Computed values

Within r2SCAN+rVV10, adsorbed ZrCl$_4$ on bare Ir(111) (molecularly adsorbed at 0.98 per nm²) is found to have a shortest Zr(adsorbate)-Ir(surface) bond length of 2.52 Å, a shortest Cl(adsorbate)-Ir(surface) bond length of 2.45 Å and a largest Δd(Zr-Cl) on adsorption of 0.220 Å.
Au on Si's site next to N on Si's site in diamond cubic Si (Fd-3m) (charge -1, spin 1/2, about Cs symmetry, nucleus: Si with 4 Si at 2.36 to 2.37 Å, 5.9 Å from the atom with the most spin, mean of 2 alike) was studied in HSE (remark: the isotropic part lacks core polarization), where its ²⁹Si a$_{iso}$ equals -32.1 MHz and its ²⁹Si anisotropic HFCC A$_{aniso}$ (A∥ = A$_{iso}$ + 2A_aniso) equals -4.10 MHz.
a free pair of neutral zinc and rhenium atoms (lowest state found, referenced to the free atoms) was studied in scalar-relativistic r2SCAN (remark: not checked against measurements; lacks spin-orbit coupling, which matters here), where its two-body interaction energy at 1 Å separation equals 162.9 eV, its two-body interaction energy at 1.1 Å separation equals 102.4 eV, its two-body interaction energy at 1.2 Å separation equals 65.23 eV, its two-body interaction energy at 1.3 Å separation equals 42.27 eV, its two-body interaction energy at 1.4 Å separation equals 27.39 eV and its two-body interaction energy at 1.5 Å separation equals 17.75 eV.
one Y atom on free-standing graphene with a divacancy whose 4 rim atoms each carry one H was studied in rev-vdW-DF2 on r2SCAN+rVV10 geometries (remark: not checked against measurements), where its energy barrier for passing through the monolayer from the landing site equals 1.66 eV and its permeation barrier across the sheet, referenced to the lowest-energy site equals 1.97 eV.